Simulation summary

crystal; symmetry; case; theory; remark; result
PbBrI; P3m1; -; rev-vdW-DF2; -; volume per atom 38.7 Å³/atom
Ti₂CN(101̄0) surface; R3̄m; 3.5 Å film; DFT-PBEsol; -; N(E) within ~0.2 eV of EF 0.380 states/eV per atom
SnSi₃C₄; P4̄3m; Al(Sn) defect, 1 in 8; r2SCAN+D3(BJ); doubtful; ΔE_sub -1.03 eV
CrCl3; -; sheet; hybrid DFT (HSE06); -; ionisation energy 8.23 eV